single adatom of Mo on Cu(100) with one quarter of its top-layer sites taken by Zn / PBEsol (remark: the same calculation in r2SCAN+rVV10 missed its lab check on metal adatoms; the added element's arrangement is assumed) / Ead, free-atom reference (negative for exothermic adsorption) -3.017 eV